First-principles data

Task: estimate the DFT (PBEsol) result for tetragonal YNbO4 in I41/a.
Answer: frequency of the lowest Γ-point optical mode (negative values denote imaginary frequencies) 101.2 1/cm

Q: What does MACE-MPA-0 (machine-learned potential) give for LaCo2B2 in I4/mmm (ε_biax = -3% in the (001) plane)?
A: The frequency of the lowest Γ-point optical mode (negative values denote imaginary frequencies) is 132.0 1/cm.

Task: estimate the DFT (PBEsol) result for YHfPt4Si2 in P-6m2.
Answer: bulk modulus B 183 GPa

Q: What does hybrid DFT (HSE06) give for TiCuB in Cmcm?
A: The density of states within about 0.2 eV of the Fermi energy is 0.261 states/eV per atom, the isotropic shear modulus μ (Hill approximation) is 139.0 GPa, the polycrystalline Young's modulus (Hill) is 334.3 GPa, the Poisson's ratio from the Hill-averaged bulk and shear moduli is 0.203, the polycrystalline longitudinal elastic wave velocity vl is 7.723 km/s and the polycrystalline transverse sound velocity is 4.716 km/s.

Task: estimate the hybrid DFT (HSE06) result for Sc4ZrCu in P4/mmm.
Answer: computed energy band gap 0.00 eV

Task: estimate the PET-OMAD-S (machine-learned potential) result for Hg3ZnSTe3 in R3m (remark: without LO-TO splitting).
Answer: highest phonon wavenumber at q = 0 (without LO–TO splitting) 270 1/cm

Q: What does rVV10 give for ReMoS3Te in P3m1 (at 3 GPa)?
A: The frequency of the lowest Γ-point optical mode (negative values denote imaginary frequencies) is 31.04 1/cm.

Task: estimate the PBEsol+DMFT result for Sc3RuPt2 in P4/mmm.
Answer: computed energy band gap 0.00 eV